Computed values

When the (100) surface of monoclinic NiCo2Se4 in C2/m (ending in half a plane of Ni over 2 Se) is calculated with r2SCAN meta-GGA, the surface energy per unit area is 0.61 J m⁻².